{"compound": "MoBr3* on Si-terminated Mo3Si(110) precovered with 17.7 Si*/nm²", "system": "supercell area of 1.35 nm²", "method": "rev-vdW-DF2", "remark": "the surface itself rearranges; an adsorbed state may be short-lived; the search may have missed a lower arrangement of the layer", "d_min(Mo–Si), adsorbate Mo to surface Si [Å]": 2.45, "d_min(Br–Si), adsorbate Br to surface Si [Å]": 2.38, "d_max(Mo-Br) within the adsorbate [Å]": 2.92}